Computed values

one W atom on free-standing pristine monolayer MoS2 in the 1H phase, under 4% biaxial tension; r²SCAN+rVV10 (remark: not checked against measurements); trans-sheet penetration energy barrier measured from the as-landed position: 1.89 eV
one Ru atom on free-standing monolayer h-BN with a four-atom hole (one N and its three neighbours) whose 6 rim atoms are replaced by O; RPBE on r²SCAN+rVV10 geometries (remark: not checked against measurements; the top is a crossing of two electronic states; assumes that the spin changes freely); trans-sheet penetration energy barrier measured from the as-landed position: 1.11 eV
lone Sc atom on a substrate-free pristine 1H-WSe2 single layer; r²SCAN+rVV10 (remark: not checked against measurements; assumes that the spin changes freely); trans-sheet penetration energy barrier measured from the as-landed position: 1.58 eV
Fe adatom on free-standing 1L 1H-WSe2 with a V_W + 3V_Se defect complex of adjacent sites, cut from the upper face; HSE06+rVV10 on r²SCAN+rVV10 geometries (remark: not checked against measurements; the top is a crossing of two electronic states; assumes that the spin changes freely; leaving the opening costs more); through-layer migration barrier for an atom landing on the upper face, relative to its landing site: 0.21 eV; crossing barrier from the lower face to the upper face, with the landed adatom as initial state: 0.10 eV
one Ru atom on free-standing pristine monolayer WSe2 in the 1H phase, under 4% biaxial tension; r²SCAN+rVV10 (remark: not checked against measurements; a trap on the path costs more to leave); trans-sheet penetration energy barrier measured from the as-landed position: 0.39 eV
Bi adatom on free-standing 1L 1H-WSe2 with a V_W + 3V_Se defect complex of adjacent sites, cut from the upper face; HSE06+rVV10 on r²SCAN+rVV10 geometries (remark: not checked against measurements; leaving the opening costs more); through-layer migration barrier for an atom landing on the upper face, relative to its landing site: 1.48 eV; crossing barrier from the lower face to the upper face, with the landed adatom as initial state: 1.36 eV
one Al atom on free-standing graphene with a trivacancy; rev-vdW-DF2 on r²SCAN+rVV10 geometries (remark: not checked against measurements; leaving the opening costs more); trans-sheet penetration energy barrier measured from the as-landed position: 0.18 eV
one Mn atom on a perfect, vacancy-free 1T-SnS2 ML sheet (freestanding); r²SCAN+rVV10 (remark: not checked against measurements; assumes that the spin changes freely); trans-sheet penetration energy barrier measured from the as-landed position: 2.76 eV
Pb atom adsorbed on free-standing graphene containing a divacancy with 4 N-for-C substitutions around its edge; HSE06+rVV10 on r²SCAN+rVV10 geometries (remark: not checked against measurements); trans-sheet penetration energy barrier measured from the as-landed position: 5.02 eV
one Ir atom on free-standing pristine graphene, at 6% biaxial tension; RPBE on r²SCAN+rVV10 geometries (remark: not checked against measurements); trans-sheet penetration energy barrier measured from the as-landed position: 2.77 eV
single Y atom on freestanding 1H-NbS2 monolayer with one S vacancy in the top S layer; r²SCAN+rVV10 on rev-vdW-DF2 geometries (remark: not checked against measurements; noisy, as this method makes the sheet falsely magnetic); through-layer migration barrier for an atom landing on the upper face, relative to its landing site: 2.89 eV; crossing barrier from the lower face to the upper face, with the landed adatom as initial state: 3.21 eV
Ni adatom on free-standing single-layer hexagonal BN with an SW defect; rev-vdW-DF2 on r²SCAN+rVV10 geometries (remark: not checked against measurements; the atom heals the defect); through-layer migration barrier for an atom landing on the upper face, relative to its landing site: 1.02 eV; crossing barrier from the lower face to the upper face, with the landed adatom as initial state: 1.40 eV
one Al atom on a free-standing 1H-MoS2 monolayer with an S tetravacancy, two adjacent sites vacant in both the top and bottom faces; RPBE on r²SCAN+rVV10 geometries (remark: not checked against measurements; a trap on the path costs more to leave; leaving the opening costs more); trans-sheet penetration energy barrier measured from the as-landed position: 1.21 eV
one Ag atom on a perfect, vacancy-free 1T-PtS2 ML sheet (freestanding); HSE06+rVV10 on r²SCAN+rVV10 geometries (remark: not checked against measurements; the highest hop lies on one face, not in the crossing); trans-sheet penetration energy barrier measured from the as-landed position: 3.56 eV
one Al atom on free-standing monolayer 1H-WSe2 with two neighbouring empty Se columns; RPBE on r²SCAN+rVV10 geometries (remark: not checked against measurements; leaving the opening costs more); trans-sheet penetration energy barrier measured from the as-landed position: 0.69 eV; activation energy for penetration of the sheet from its lowest-energy site: 0.69 eV
one Ir atom on free-standing monolayer 1H-MoS2 with two neighbouring S vacancies in the upper face; rev-vdW-DF2 on r²SCAN+rVV10 geometries (remark: not checked against measurements; the highest hop lies on one face, not in the crossing); through-layer migration barrier for an atom landing on the upper face, relative to its landing site: 3.44 eV; crossing barrier from the lower face to the upper face, with the landed adatom as initial state: 1.34 eV
single Mo atom on freestanding monolayer 1H-WSe2 with one W and its six coordinating Se atoms removed; rev-vdW-DF2 on r²SCAN+rVV10 geometries (remark: not checked against measurements; the empty opening is metastable; leaving the opening costs more); trans-sheet penetration energy barrier measured from the as-landed position: 0.63 eV
single Cd adatom on free-standing pristine graphene; RPBE on r²SCAN+rVV10 geometries (remark: not checked against measurements); trans-sheet penetration energy barrier measured from the as-landed position: 12.71 eV
single Pt adatom on free-standing monolayer h-BN containing a B monovacancy with its 3 edge atoms substituted by O; r²SCAN+rVV10 (remark: not checked against measurements); trans-sheet penetration energy barrier measured from the as-landed position: 2.05 eV
single Pt atom on suspended single-layer 1T-ZrS2 with one V_S in the top face; rev-vdW-DF2 on r²SCAN+rVV10 geometries (remark: not checked against measurements); through-layer migration barrier for an atom landing on the upper face, relative to its landing site: 2.43 eV; crossing barrier from the lower face to the upper face, with the landed adatom as initial state: 1.11 eV
isolated Sb atom on substrate-free 1T-SnS2 single layer with a cross-layer S vacancy pair on nearest-neighbour top and bottom sites; RPBE on r²SCAN+rVV10 geometries (remark: not checked against measurements); trans-sheet penetration energy barrier measured from the as-landed position: 1.93 eV; activation energy for penetration of the sheet from its lowest-energy site: 1.95 eV
free-standing pristine h-BN monolayer with one Y adatom; HSE06+rVV10 on r²SCAN+rVV10 geometries (remark: not checked against measurements); trans-sheet penetration energy barrier measured from the as-landed position: 6.37 eV
one Pd atom on free-standing pristine monolayer MoS2 in the 1H phase, under 2% biaxial tension; RPBE on r²SCAN+rVV10 geometries (remark: not checked against measurements); trans-sheet penetration energy barrier measured from the as-landed position: 4.64 eV
one Mg atom on free-standing pristine monolayer 1T-SnS2; rev-vdW-DF2 on r²SCAN+rVV10 geometries (remark: not checked against measurements; may not be converged); trans-sheet penetration energy barrier measured from the as-landed position: 2.88 eV